Q: What does DFT-PBE give for EuCr2B6 in Immm?
A: The largest atomic moment is 6.41 μB, the magnetisation is 0.00 T, the size of the spin polarisation at Fermi level is 0.0 % and the lead of parallel spins over the best other order is -6 meV per magnetic atom.

Task: estimate the DFT-r2SCAN result for tetragonal La3Sb4Yb3 in P4/nmm.
Answer: largest atomic moment 0.11 μB, magnetisation 0.00 T, size of the spin polarisation at Fermi level 43 % and lead of parallel spins over the best other order 4.1 meV per magnetic atom

Task: estimate the DFT-r2SCAN result for orthorhombic LuO8Rb5 in I222.
Answer: energy of formation -1.44 eV per atom

Task: estimate the DFT-PBEsol result for monoclinic Te3Ti5Tl in Cm.
Answer: net moment 0.00 μB per atom

Task: estimate the DFT-r2SCAN result for tetragonal Au2Mn6Sn in P4/mmm.
Answer: energy of formation -0.21 eV per atom

Task: estimate the DFT-r2SCAN result for triclinic Co3I14Li6 in P-1.
Answer: calculated band gap 1.12 eV

Q: What does DFT-PBE give for hexagonal AsPdSm in P-62m?
A: The energy of formation is -1.16 eV per atom.

Task: estimate the DFT-r2SCAN result for rhombohedral Ba2BiO6Sb in R-3.
Answer: density 7.41 g/cm³, energy above competing phases -42 meV/atom and cohesive energy 4.83 eV/atom

Task: estimate the DFT-r2SCAN result for tetragonal Ge2HfO6 in P42/mnm.
Answer: volume 10.4 Å³ per atom

Q: What does PBEsol+DMFT at 600 K with a fixed double counting give for rhombohedral B6Co12La in R-3m (double counting: fixed, kelvin: 600)?
A: The magnetic ions' share of the states at the poorer edge of the gap by DMFT, taken as 0 if there is no gap or a wide band sets it is 0.0 %.

Task: estimate the r2SCANh result for trigonal Li2MgS2 in P-3m1.
Answer: volume 16.0 Å³ per atom

Task: estimate the DFT-r2SCAN result for TbSF in P4/nmm.
Answer: energy of formation -3.38 eV per atom

Task: estimate the r2SCAN+U result for monoclinic MnO4V in Cc.
Answer: calculated band gap 0.64 eV

Q: What does DFT-PBE give for orthorhombic Au2Cs2Hg in Ibam?
A: The net moment is 0.00 μB per atom.

Q: What does r2SCAN+U give for trigonal Co3Li8O12Ru in P3m1?
A: The volume is 8.2 Å³ per atom.

Task: estimate the DFT-r2SCAN result for rhombohedral AlPt3Zr2 in R-3m.
Answer: net moment 0.18 μB per atom

Q: What does DFT-r2SCAN give for MgFeGaTe4 in Pm?
A: The largest atomic moment is 3.48 μB, the magnetisation is 0.00 T and the lead of parallel spins over the best other order is -210 meV per magnetic atom.

Task: estimate the DFT-r2SCAN result for tetragonal Fe3Pt in P4/mmm.
Answer: energy of formation -0.18 eV per atom

Task: estimate the r2SCAN+U result for trigonal CaMnO6Te in P312 (element: Li).
Answer: mean voltage of filling it with Li 2.44 V and capacity on filling it with Li 82 mAh/g

Q: What does r2SCAN+U+rVV10 give for spinel Co2GeO4?
A: The energy of formation is -1.58 eV per atom.

Q: What does r2SCAN+U give for orthorhombic F12Fe2Li3Pd in Cmm2?
A: The density is 3.88 g/cm³ and the energy above competing phases is 16 meV/atom.

Task: estimate the DFT-PBE result for hexagonal Co3Rh2Y in P6/mmm.
Answer: volume 15.3 Å³ per atom

Task: estimate the r2SCAN+U result for monoclinic BeCl5Fe in C2/c.
Answer: largest atomic moment 4.04 μB, magnetisation 0.00 T and lead of parallel spins over the best other order -48 meV per magnetic atom

Q: What does DFT-PBE give for hexagonal MoPRh in P-62m?
A: The energy of formation is -0.60 eV per atom.